DFT results

## BaSrHf₂O₆ (P4/mmm), -1.6% biaxial strain in the (110) plane
DFT-PBEsol results
conduction-band effective mass: 0.44 m₀

## NaLiGe₂ (C2/c)
DFT-PBE results
mass per unit volume: 2.705 g/cm^3
avg. NN distance rNN: 2.579 angstrom
lattice parameter along the a axis: 7.864 angstrom
lattice parameter b: 6.679 angstrom
c lattice constant: 8.746 angstrom
angle β between the conventional lattice vectors a and c: 110.5 deg